Calculated properties

TiNb4Mo5 in P4/mmm, (110) surface, 4.5 Å film; r2SCAN+rVV10+SOC (remark: doubtful); density of electronic states g(E) within roughly 0.2 eV on either side of the Fermi level: 1.498 states/eV per atom
Y₃RhAg₂Ga₃ intermetallic in P6̄2m; rVV10 (remark: doubtful: it includes the strain energy of another functional's geometry); formation energy from the elements: -0.5 eV/atom
CaSc2In9 in P4/mmm, neutral H interstitial, 24-atom cell; GGA-PBEsol; density of electronic states g(E) within roughly 0.4 eV on either side of the Fermi level: 0.444 states/eV per atom
Ti₂W₃ intermetallic in R3̄m, (0001) face, 13.7 Å slab; r²SCAN; density of electronic states g(E) within roughly 0.2 eV on either side of the Fermi level: 1.154 states/eV per atom
Ga₃Al₂P₂As₃ in Cm; r²SCAN; formation energy from the elements: -0.6 eV/atom
BeCdHgS3 in P3m1, (11-20) surface, 7.8 Å film; HSE; calculated energy gap: 2.6 eV
Li₂OsCl₆ (lithium osmium chloride) in R3̄; HSE; largest local magnetic moment (spin contribution): 1.623 Bohr magnetons
LaSc3Al8 in Cm, Hf substituting for Sc (next to 12 Al, 3 La and 1 Sc), 1 in 9; rev-vdW-DF2; density of electronic states g(E) within roughly 0.4 eV on either side of the Fermi level: 0.576 states/eV per atom
Nb3S4 in P63/m, V substituting for Nb, 1 in 12; DFT-LDA (remark: doubtful: it includes the strain energy of another functional's geometry); substitution energy: 0.4 eV
Ba₂Si₃ (barium silicide) in Cmcm; GAM (remark: doubtful: it includes the strain energy of another functional's geometry); formation energy from the elements: -0.1 eV/atom
Sc₂ZrN₃ (scandium zirconium nitride) in Immm, (001) face, 14.3 Å slab; r2SCAN+D3(BJ); density of electronic states g(E) within roughly 0.2 eV on either side of the Fermi level: 0.276 states/eV per atom
LuInI₆ (lutetium indium iodide) in C2, 2D form, 2L; r2SCAN+D3(BJ); electron affinity χ: 4.6 eV